{"formula": "MgPtAu2O4", "sg": "P2/m", "case": "temperature: 300, grain: 20, mass of: Mg, mass: 195.1", "xc": "Boltzmann equation in r2SCAN, with Mg's mass set to 195.1", "directionally averaged κL at room temperature from the r2SCAN phonon BTE with one element's mass altered [W/(m K)]": 18.86, "largest principal value of the r2SCAN BTE lattice thermal conductivity tensor at room temperature with the mass of one element artificially altered [W/(m K)]": 24.39, "lowest directional κL at room temperature (r2SCAN, phonon BTE, mass of one element altered) [W/(m K)]": 10.78, "κ_lat anisotropy ratio (max/min) at room temperature from the r2SCAN phonon BTE with mass substitution on a single element": 2.26, "κ_lat (avg., isotopically pure, 300 K, r2SCAN-BTE, mass of one element modified) [W/(m K)]": 19.73, "mean phonon Γ/ω at room temperature (r2SCAN BTE, atomic mass of one species altered) [%]": 0.65}
{"formula": "ZrSnO4", "sg": "P2/c", "xc": "PBE0", "static dielectric constant κ": 17.5}
{"formula": "HfZrN", "sg": "P3m1", "xc": "r2SCAN meta-GGA", "V/N [Å3/atom]": 15.9}
{"formula": "Cu2Al2TeS3", "sg": "C2", "xc": "derived from AMSET without the carriers' screening of phonons (r2SCAN's bands fitted to HSE06's, with spin-orbit coupling), and from the phonons' Boltzmann equation (r2SCAN)", "n-type zT_max at 900 K with κ_lat extrapolated from 300 K": 0.407}
{"formula": "Ru2Si", "sg": "Pnma", "xc": "DFT-LDA", "total magnetic moment per atom [μ_B/atom]": 0.00}
{"formula": "Ti2Al3", "sg": "P4/m", "xc": "isotropic Eliashberg theory in r2SCAN", "isotropic Eliashberg Tc [K]": 0.0}
{"formula": "Th2Tl3", "sg": "P4/m", "xc": "r2SCAN meta-GGA", "total magnetic moment per atom [μ_B/atom]": 0.00}
{"formula": "Pd2GaSb", "sg": "P21/m", "case": "no spin", "xc": "r2SCAN meta-GGA", "density [g/cm^3]": 9.34, "cohesive energy Ec [eV/atom]": 3.89, "DOS at the Fermi level [per eV per atom]": 0.264}
{"formula": "CuMg2InSe4", "sg": "Cm", "case": "(201) facet", "xc": "r2SCAN+rVV10", "surface energy [J m⁻²]": 0.60}
{"formula": "KU2P3O14", "sg": "Pbcn", "case": "(110) surface", "xc": "r2SCAN meta-GGA", "surface energy [J m⁻²]": 0.71}
{"formula": "beta-FeSi2", "case": "temperature: 600, carriers: holes, doping: 19", "xc": "r2SCAN meta-GGA", "longitudinal modulus M passed to AMSET [GPa]": 394}
{"formula": "MnCo", "sg": "R-3m", "xc": "r2SCAN meta-GGA", "remark": "the magnetic order is undecided", "total magnetic moment per atom [μ_B/atom]": 0.00}
{"formula": "cubic TiAl3", "lab value": "TiAl3 (phase not stated): band gap = 0 eV (metallic, no gap)", "xc": "r2SCAN meta-GGA", "calculated band gap [eV]": 0.00}
{"formula": "CaCd2ZnSe4", "sg": "I-42m", "xc": "Boltzmann equation in r2SCAN+rVV10", "off-diagonal fraction κOD/κL at room temperature (BTE, r2SCAN) [%]": 7.30, "lattice thermal conductivity anisotropy κ_max/κ_min at room temperature (dispersion-corrected r2SCAN)": 1.14, "minimum over directions of the lattice thermal conductivity (LTC) at room temperature using r²SCAN with a dispersion correction [W/(m K)]": 1.69, "mean phonon Γ/ω (r2SCAN+vdW, 300 K) [%]": 2.8, "average κL at room temperature (BTE, r2SCAN) [W/(m K)]": 1.85}
{"formula": "Sc6IrO12", "sg": "R-3", "xc": "HSE06 hybrid DFT", "calculated smallest direct gap [eV]": 2.13, "calculated band gap with SOC [eV]": 1.94}
{"formula": "NiVF6", "sg": "R-3", "xc": "r2SCAN+U", "B0 [GPa]": 31}